{"compound": "L12 Pt3Ag", "space_group": "Pm-3m", "system": "at 300 K", "method": "DFT-r2SCAN", "median phonon mean free path for heat conduction [nm]": 12, "median velocity of the phonons responsible for heat conduction [km/s]": 1.7, "median relaxation time τ of the heat carriers [ps]": 5.8}
{"compound": "Ca3Sn2O7", "space_group": "Cmc21", "system": "at 600 K", "method": "DFT-r2SCAN", "median phonon mean free path for heat conduction [nm]": 19, "median velocity of the phonons responsible for heat conduction [km/s]": 3.3, "median relaxation time τ of the heat carriers [ps]": 4.8}
{"compound": "CrMnO8P2", "space_group": "P2_1/m", "system": "T = 300 K", "method": "r2SCAN+U", "median phonon mean free path for heat conduction [nm]": 61, "median velocity of the phonons responsible for heat conduction [km/s]": 3.8, "median relaxation time τ of the heat carriers [ps]": 15}
{"compound": "D019 Ni3Sn", "system": "T = 300 K", "method": "DFT-r2SCAN", "median phonon mean free path for heat conduction [nm]": 12, "median velocity of the phonons responsible for heat conduction [km/s]": 2.5, "median relaxation time τ of the heat carriers [ps]": 4.5}